First-principles data

Q: What does r²SCAN give for Ga3BP4 (space group #160) (remark: doubtful: it includes the strain energy of another functional's geometry)?
A: The E_f is -0.32 eV per atom.

Task: estimate the PET-OMat-S (machine-learned potential) result for CuZnNI (space group #160).
Answer: E_f 0.42 eV per atom

Q: What does PET-OMAD-S (machine-learned potential) give for CaZn2Si2 (space group #129)?
A: The E_f is -0.31 eV per atom.

Task: estimate the MACE-MPA-0 (machine-learned potential) result for SrCaZrTiO6 (space group #216).
Answer: E_f -3.27 eV per atom

Q: What does SCAN give for KLiTaNbO6 (space group #146)?
A: The E_f is -2.79 eV per atom.

Task: estimate the PBEsol result for HfZr2TiS8 (space group #115) (remark: doubtful: it includes the strain energy of another functional's geometry).
Answer: E_f -1.28 eV per atom

Q: What does PBEsol give for L10 PtHg (remark: doubtful)?
A: The E_f is -0.01 eV per atom.

Q: What does PBE+D3(BJ) give for Cs2HgTe (space group #225)?
A: The E_f is -0.78 eV per atom.

Task: estimate the WC result for Hg3Zn3SeTe5 (space group #156) (remark: doubtful: it includes the strain energy of another functional's geometry).
Answer: E_f -0.23 eV per atom

In the lab, VS (B8, P63/mmc) shows a formation enthalpy of -188 kJ/mol, or -0.974 eV/atom (298 K).
Q: What does MACE-MPA-0 (machine-learned potential) give for VS (space group #187)?
A: The E_f is -0.81 eV per atom.

Q: What does LDA give for Re3Mn3Pt2 (space group #187)?
A: The E_f is -0.18 eV per atom.

Q: What does LAK give for NbTaSTe3 (space group P3m1) (remark: doubtful: it includes the strain energy of another functional's geometry)?
A: The E_f is -0.55 eV per atom.

Task: estimate the r²SCAN result for SrFe2PbO6 (space group #123) (remark: doubtful: it includes the strain energy of another functional's geometry).
Answer: E_f -1.84 eV per atom

Q: What does LDA give for In4Ga2P3Sb3 (space group #156) (remark: doubtful: it includes the strain energy of another functional's geometry)?
A: The E_f is -0.13 eV per atom.

Task: estimate the PET-OMAD-S (machine-learned potential) result for Ba2Sb (space group #139).
Answer: E_f -0.86 eV per atom

Task: estimate the TPSS result for Sr2MgWO6 (space group P4/mbm) (remark: doubtful: it includes the strain energy of another functional's geometry).
Answer: E_f -2.61 eV per atom